Computed values

Compound & Symmetry & Case & Theory & Remark & Result \\
\hline
ordered Zr$_{0.125}$Ti$_{0.875}$N & #65 & neutral nitrogen vacancy defect (site 2 of 3), 32-atom supercell & r2SCAN & - & average outward displacement of the defect's nearest neighbors 0.067 angstrom; maximum change in position of a host atom 0.098 angstrom \\
NaCaLuH$_6$ & #174 & neutral lutetium antisite on the sodium site, 54-atom supercell & r2SCAN & doubtful: the result may have an error that comes from the set-up or the analysis & average outward displacement of the defect's nearest neighbors -0.098 angstrom \\
Sc2AgGa & Fm-3m & neutral Sc vacancy, 32-atom cell & r2SCAN & - & average outward displacement of the defect's nearest neighbors -0.242 angstrom; maximum change in position of a host atom 0.369 angstrom \\
Mg$_2$HfPt$_3$ & #164 & neutral platinum antisite on the hafnium site, 36-atom supercell & r2SCAN & - & average outward displacement of the defect's nearest neighbors 0.053 angstrom; maximum change in position of a host atom 0.300 angstrom \\
ScSnO$_2$ & #166 & neutral scandium vacancy defect, 28-atom supercell & r2SCAN & - & average outward displacement of the defect's nearest neighbors 0.323 angstrom; maximum change in position of a host atom 0.323 angstrom \\
ordered Ge$_{3.5}$Si$_{1.5}$C$_2$ & #8 & neutral carbon vacancy defect (site 3 of 4), 42-atom supercell & r2SCAN & - & average outward displacement of the defect's nearest neighbors -0.238 angstrom; maximum change in position of a host atom 1.185 angstrom \\
FeAl3Si2 & I4cm & neutral Al vacancy (9-fold site), 24-atom cell & r2SCAN & - & average outward displacement of the defect's nearest neighbors -0.065 angstrom; maximum change in position of a host atom 0.349 angstrom \\
MoTlOI$_4$ & #1 & neutral iodine antisite on the thallium site, 28-atom supercell & r²SCAN+rVV10 & not the ground state & average outward displacement of the defect's nearest neighbors 0.063 angstrom; maximum change in position of a host atom 0.212 angstrom \\
IrRh$_3$Cu$_3$ & #176 & neutral iridium vacancy defect, 28-atom supercell & r2SCAN & - & average outward displacement of the defect's nearest neighbors -0.026 angstrom; maximum change in position of a host atom 0.046 angstrom \\
ScIn6GaN8 & C2/m & neutral In vacancy (site 1 of 3), 32-atom cell & r2SCAN & - & average outward displacement of the defect's nearest neighbors 0.128 angstrom; maximum change in position of a host atom 0.633 angstrom \\
La4CuZn & P4/mmm & neutral La-on-Zn antisite, 24-atom cell & r2SCAN & - & average outward displacement of the defect's nearest neighbors 0.271 angstrom; maximum change in position of a host atom 0.271 angstrom \\
Cr$_2$GaSe$_4$ & #227 & neutral gallium antisite on the selenium site, 28-atom supercell & r2SCAN & - & average outward displacement of the defect's nearest neighbors 0.081 angstrom; maximum change in position of a host atom 0.155 angstrom \\